DFT results

According to PET-OMat-S (machine-learned potential), the (0001) surface of Co in R-3m (22.6 Å film) has a surface energy per unit area of 2.2 J/m2. As measured, Co (Fm-3m) has a mean surface energy of 2.282 J/m² (high temperature, near melting point).
At the SevenNet-0+D3(BJ) (machine-learned potential) level, the (110) facet of Bi2Si2O7 in C2/m, no. 12 (film thickness 11.1 Å) shows a surface energy per unit area of 0.8 J/m2.
At the PET-OMat-S (machine-learned potential) level, the (11-20) facet of CdBiSb in P3m1, no. 156 (film thickness 12.8 Å) shows a surface energy per unit area of 0.3 J/m2.
At the DFT (PBEsol) level, the (010) facet of pyrite-type palladium diselenide (film thickness 6.0 Å) shows a surface energy per unit area of 0.3 J/m2.
At the r2SCAN meta-GGA level, the (100) facet of BaI4 in P-1, no. 2 (film thickness 11.5 Å) shows a surface energy per unit area of 0.1 J/m2.
At the MACE-MPA-0 (machine-learned potential) level, the (001) facet of Ca2ScO3 in Immm, no. 71 (film thickness 4.9 Å) shows a surface energy per unit area of 0.8 J/m2.
According to HISS, the (110) facet of TaCu2Al in P4mm, no. 99 (film thickness 4.0 Å) (remark: doubtful: it includes the strain energy of another functional's geometry) has a surface energy per unit area of 1.9 J/m2.
According to AM05, the (11-20) facet of copper chromium disulfide in R3m, no. 160 (film thickness 6.9 Å) (remark: doubtful: it includes the strain energy of another functional's geometry) has a surface energy per unit area of 0.7 J/m2.
According to DFT (PBEsol), the (110) facet of CoNiCuAl3 in P4mm, no. 99 (film thickness 8.1 Å) has a surface energy per unit area of 1.8 J/m2.
According to HSE03, the (001) facet of W4AlSe8 in F-43m, no. 216 (film thickness 15.2 Å) (remark: doubtful: it includes the strain energy of another functional's geometry) has a surface energy per unit area of 0.3 J/m2.
At the HSE12s level, the (010) surface of Mg4La2IrRh in Amm2 (8.3 Å film) (remark: doubtful: it includes the strain energy of another functional's geometry) shows a surface energy per unit area of 1.0 J/m2.
According to DFT (PBEsol), the (010) facet of SrCa2In2Ge in Cmcm, no. 63 (film thickness 11.7 Å) has a surface energy per unit area of 0.4 J/m2.
According to DFT (PBEsol), the (100) surface of Ni2AuCu in I-4m2 (3.7 Å film) has a surface energy per unit area of 1.9 J/m2.
At the r2SCAN meta-GGA level, the (11-20) facet of Ru2CoNi in R-3m, no. 166 (film thickness 6.5 Å) (remark: doubtful) shows a surface energy per unit area of 2.6 J/m2.
According to HSEsol, the (110) surface of La3AgO6 in P2/m (9.5 Å film) (remark: doubtful: it includes the strain energy of another functional's geometry) has a surface energy per unit area of 0.8 J/m2.
According to DFT (PBEsol), the (010) facet of Zr2PtGe in P21/m, no. 11 (film thickness 5.9 Å) has a surface energy per unit area of 2.0 J/m2.
According to HISS+SOC, the (110) facet of zirconia in C2/m, no. 12 (film thickness 9.0 Å) (remark: doubtful: it includes the strain energy of another functional's geometry) has a surface energy per unit area of 0.9 J/m2. Measurements on ZrO2 (monoclinic, P21/c) find a mean surface energy of 3.4 J/m² (surface enthalpy, anhydrous surface, averaged over facets, calorimetry on nanoparticles).
At the HSE06 hybrid DFT level, the (11-20) facet of TaNbN in P-3m1, no. 164 (film thickness 9.3 Å) (remark: doubtful: it includes the strain energy of another functional's geometry) shows a surface energy per unit area of 2.9 J/m2.
At the HSE06 hybrid DFT level, the (010) facet of Na3LiWO5 in P-1, no. 2 (film thickness 11.4 Å) shows a surface energy per unit area of 0.8 J/m2.
According to HISS+SOC, the (110) facet of VMo in Pm-3m, no. 221 (film thickness 12.9 Å) (remark: doubtful: it includes the strain energy of another functional's geometry) has a surface energy per unit area of 3.2 J/m2.
According to LDA (VWN), the (100) facet of Co3Ni8 in C2/m, no. 12 (film thickness 11.3 Å) (remark: doubtful: it includes the strain energy of another functional's geometry) has a surface energy per unit area of 3.1 J/m2.
At the HISS level, the (110) facet of Sr2Pb in Pnma, no. 62 (film thickness 9.1 Å) (remark: doubtful: it includes the strain energy of another functional's geometry) shows a surface energy per unit area of 0.6 J/m2.
At the r2SCAN+rVV10 level, the (101) surface of Sr3Co2O4Cl2 in I4/mmm (3.8 Å film) (remark: doubtful: it includes the strain energy of another functional's geometry) shows a surface energy per unit area of 0.9 J/m2.
At the DFT (PBEsol) level, the (010) facet of Mn2Fe5 in P-1, no. 2 (film thickness 10.6 Å) shows a surface energy per unit area of 3.2 J/m2.